Calculations on (1,3-cyclohexadiene)(p-cymene)ruthenium adsorbed on a full inhibitor layer of aniline (bound by aniline → C6H6N* + ½ H2; 4.5 per nm²) on TiN (100), bare (slab cell with a surface area of 1.78 nm²) with optB88-vdW//r2SCAN+rVV10 (remark: not checked against measurements) yield a ΔE_ads for the molecularly adsorbed state (negative = stable) of -0.83 eV. With r2SCAN+rVV10, we obtain for the reaction Hf(NMe2)4 → HfC8H24N4(H)* (in which the surface's O-H bond parts, with what it took from the surface in brackets; Hf(NMe2)4 = tetrakis(dimethylamido)hafnium) at a full inhibitor layer of benzoic acid (bound by PhCOOH + OH* → C7H5O2* + H2O; 5.0 per nm²), less one molecule per cell, on amorphous HfO2 surface with an OH density of 6.7 nm⁻² (slab cell with a surface area of 1.19 nm²) (remark: not checked against measurements; one patch of a glass that a learned potential made) a reaction energy from the separated reactants to the adsorbed products of -0.31 eV. Calculations on the reaction O-H* + Ru(EtCp)(NC4H4) → O-Ru(EtCp)* + pyrrole (Ru(EtCp)(NC4H4) = (ethylcyclopentadienyl)(pyrrolyl)ruthenium) at a full inhibitor layer of (dimethylamino)trimethylsilane (bound by SiMe3(NMe2) + H* → SiC3H9* + C2H7N; 2.8 per nm²), less one molecule per cell, on amorphous SiO2 surface with an OH density of 4.1 nm⁻² (1.45 nm² supercell, gas pressure 10 Pa) with transition-state theory on r2SCAN+rVV10 (remark: not checked against measurements; one patch of a glass that a learned potential made; the slab has a lower form; with estimated vibrations) yield an activation energy from the local Arrhenius slope for gaseous product desorption at 250 °C of 1.19 eV, a log10 of the prefactor of desorption of the gaseous product in s⁻¹ at 250 °C of 17.7 and a log10 k in s⁻¹ for the product desorption step at 250 °C of 6.2.